Task: estimate the DD-RSH-CAM result for ScGa2AlN4 in No. 38.
Answer: calculated band-gap energy 3.99 eV

Task: estimate the HSEsol result for Si2SnGe in Cc (+1% uniaxial strain along [001]).
Answer: calculated band-gap energy 0.90 eV

Q: What does AM05 give for CdMg2Zn2STe4 in Cm?
A: The calculated band-gap energy is 1.28 eV.

Task: estimate the DFT-LDA result for MgCdPd3Si in R3m (+1.6% uniaxial strain along [1-100], other dimensions held).
Answer: calculated band-gap energy 0.00 eV

Q: What does HISS give for NbTiPtSe6 in P3m1?
A: The calculated band-gap energy is 0.00 eV.

Q: What does DD-r²SCANH give for KAgSe in P4/nmm (+3.6% shear strain between [001] and [110])?
A: The calculated band-gap energy is 1.90 eV.

Q: What does HISS give for Pd5AgS in P4/mmm (on the lattice of Pd5AgSe)?
A: The calculated band-gap energy is 0.00 eV.

Q: What does HISS give for Y2IrSi in No. 38 (+2% strain along the [001] axis, no transverse cell relaxation)?
A: The calculated band-gap energy is 0.00 eV.